Task: estimate the r2SCAN result for the Ru-doped Σ19(331)[1-10] symmetric tilt GB of fcc Cu (Cu substitutional site, 3.3 Å off the boundary plane, 1 solute/1.11 nm²) (remark: this method missed its lab check).
Answer: segregation energy from a substitutional site in bulk Cu (negative if bound) 0.04 eV